DFT results

When the (001) facet of GeO2 (#96) (thickness t = 5.5 Å) is calculated with DFT-PBE, the mean nearest-neighbor separation is 1.732 Å, the geometric slab thickness excluding atomic radii is 5.253 Å and the shortest nearest-neighbor distance is 1.662 Å. We ran PET-OMat-S (machine-learned potential) on SnVO4 (#65) and found that its cell volume per atom is 11.5 Å^3/atom. We ran DFT-PBE on Al_Si (site 2 of 2) in SnSi5C6 (#157) (substitution level 1/15) and found that its substitution energy E_sub is 1.29 eV. We ran optB88-vdW on the (10-10) facet of GaScN2 (#166) (thickness t = 3.6 Å) and found that its E_vac − E_CBM is 3.78 eV. When the (100) surface of matlockite (PbFCl) (P4/nmm) (8.1 Å film) is calculated with PBE+SOC, the valence band maximum below the vacuum level is 6.93 eV. When Zn2Na12SeS7 (#156) is calculated with DFT-r2SCAN, the ΔH_f is -1.25 eV per atom. When neutral V_N (next to 4 Al and 2 Sc) in Al3ScN4 (#221) (supercell size: 32 atoms, reference: pure elements) is calculated with DFT-PBE, the E_form is 4.01 eV. When the (010) facet of Zn2Cd2Se3Te (#8) (thickness t = 6.3 Å) is calculated with PBE+D3, the E_vac − E_CBM is 3.73 eV. When the (11-20) facet of NbC (#194) (thickness t = 6.2 Å) is calculated with DFT-PBE, the density of states within about 0.2 eV of the Fermi energy is 0.436 states/eV per atom. We ran DFT-PBEsol on In2AlSc9N12 (#12) (remark: doubtful) and found that its electron effective mass is 0.38 m0. We ran PBE+rVV10L on SnTiCo2O6 (#146) and found that its largest single-site spin moment (m_max) is 2.554 Bohr magnetons. We ran DFT-r2SCAN on the (100) facet of Ag2KAsO4 (#121) (thickness t = 11.8 Å) and found that its mean nearest-neighbor separation is 1.969 Å, its geometric slab thickness excluding atomic radii is 10.71 Å and its shortest nearest-neighbor distance is 1.689 Å. We ran vdW-DF-C09 on Sn3GeS4Se4 (P3m1) and found that its harmonic average of the effective mass of holes over crystal directions is 0.710 m0. We ran DFT-PBEsol on the (10-10) surface of Mg5Pb (P-62m) (4.8 Å film) and found that its γ_surf is 0.79 J/m^2. When Pt4GeSi3 (#6) is calculated with DFT-PBE, the unit-cell parameter a is 5.710 Å, the unit-cell edge length b is 3.659 Å, the unit-cell parameter c is 6.032 Å and the angle β between the conventional lattice vectors a and c is 90.20 °. We ran DFT-PBE on Pb2BaAs2O8 (#1) (remark: doubtful: it includes the strain energy of another functional's geometry) and found that its ΔH_f is -1.59 eV per atom.